{"formula": "BeZn₂CdTe₄", "sg": "P4̄2m, tetragonal", "case": "on the lattice of BeMgZn2Te4", "xc": "DFT-LDA", "theoretical smallest direct gap [eV]": 1.384}
{"formula": "Ag₂TeO₄", "sg": "Fddd, orthorhombic", "xc": "GGA-PBEsol", "atomic volume [Å^3/atom]": 15.4}
{"formula": "YTiB₄", "sg": "Pmma, orthorhombic", "case": "2 + 2 superlattice", "xc": "PET-OMat-S (machine-learned potential)", "bulk modulus [GPa]": 183}
{"formula": "L12 PtAu₃", "xc": "r²SCAN", "atomic volume [Å^3/atom]": 16.9}